First-principles data

| crystal | symmetry | case | theory | result |
|---|---|---|---|---|
| Nb1 Pd8 Ti1 | P4/m | - | MACE-MPA-0 (machine-learned potential) | Hill-averaged shear modulus G_H 61.48 GPa; VRH Young's modulus 164.5 GPa; elastic constant C11 230.7 GPa; elastic constant C12 117.6 GPa; elastic constant C13 153.5 GPa; elastic constant C33 215.7 GPa |
| Al2 Cr1 Ge1 | I4/mmm | at 20 GPa | WC | net spin moment 0.00 μB/atom |